Simulation summary

According to r2SCAN+U+rVV10, the (001) surface of TiVO4 (C2/m) has a surface energy σ of 0.84 J/m^2.
According to r²SCAN, Nb3HfC3 (Pm-3m, cubic) has a net magnetization of 0.00 Bohr magnetons per atom.